Computed values

HSE06 gives Hf6FeNi(100) (space group I4/mmm) (t_film = 6.7 Å) (remark: doubtful: it includes the strain energy of another functional's geometry) an E_surf of 1.82 J m⁻². HSE06 predicts that In2AlAs2Sb(010) (space group Cm) (t_film = 8.6 Å) has a ⟨d_NN⟩ of 2.548 Å, a film thickness t from the outermost nuclear positions of 7.347 Å and a shortest interatomic distance of 2.423 Å. r2SCAN gives neutral nickel on the silver site (site 2 of 2) in NiAg2Al4 (space group I4mm) (supercell size: 35 atoms) a D(E) averaged from about 0.4 eV below to about 0.4 eV above E_F of 0.371 states/eV per atom. r2SCAN gives the neutral bromine vacancy in barium tetrafluorobromate (BaBr2F8) (space group I-4) (supercell size: 44 atoms) a total magnetization of the cell of 3 μB and a highest spin magnetic moment among all atomic sites of 0.604 μB. r2SCAN+D3(BJ)-ATM+SOC predicts that famatinite Cu3SbS4 (space group I-42m) has a D(E) averaged from about 0.4 eV below to about 0.4 eV above E_F of 0.224 states/eV per atom. PBEsol gives Al11InSb12 (space group Cm) a mass per unit volume of 5.648 g/cm³, a ⟨d_NN⟩ of 2.845 Å, a lattice parameter a of 33.32 Å, a b lattice parameter of 5.696 Å, a lattice constant c of 5.861 Å and a cell angle beta (conventional cell) of 98.14 degrees. r2SCAN gives Ni2Mo3O8 (space group P63mc) (remark: doubtful: a label or description may not fit the structure that was computed) a heat of formation of -1.77 eV atom⁻¹. TM predicts that the neutral zinc vacancy (site 1 of 4) in Hg2Zn4S3Se3 (space group P1) (24 atoms per supercell, pure elements as reference) (remark: doubtful: it includes the strain energy of another functional's geometry) has a defect formation enthalpy ΔH_f of 3.14 eV. HSE06 gives lithium replacing silver in PtAg2Cu3 (space group Pmmm) (site fraction 1/12) a D(E) averaged from about 0.4 eV below to about 0.4 eV above E_F of 0.258 states/eV per atom. PBEsol predicts that a neutral C vacancy (site 1 of 2) in a sheet of ZnB2C8N8 (19-atom cell) (remark: doubtful) has an electron affinity of 6.21 eV. PBEsol predicts that the neutral iridium vacancy (site 2 of 2) in NbWIr6 (space group P-6m2) (24 atoms per supercell, pure elements as reference) has a defect formation enthalpy ΔH_f of 2.92 eV. rVV10 predicts that a sheet of Li2TeCl6 (space group P-31m) (2 layers) has a direction-averaged hole mass m_h (harmonic mean) of 7.072 m_0. r2SCAN gives a (10-11) film of Fe3SnGe (about 8 Å thick (on the ordered crystal's own axes), with Os for the outermost Fe) a net magnetic moment μ of 1.18 Bohr magnetons per atom. HSE06 gives Zr6AlAs2 (space group P-62m) a D(E) averaged from about 0.4 eV below to about 0.4 eV above E_F of 0.296 states/eV per atom. r2SCAN predicts that Ba2AuO2Cl (space group R-3m) has a c44 of 12.27 GPa, a ν_H of 0.359, an isotropic aggregate V_P of 3.379 km s⁻¹, a transverse wave speed c_T in a polycrystalline solid of 1.583 km s⁻¹ and a Θ_D (elastic) of 179.1 K. r2SCAN+SOC predicts that bismuth replacing germanium in Hf2GeSb (space group P63/mmc) (site fraction 1/8) has a D(E) averaged from about 0.4 eV below to about 0.4 eV above E_F of 0.435 states/eV per atom.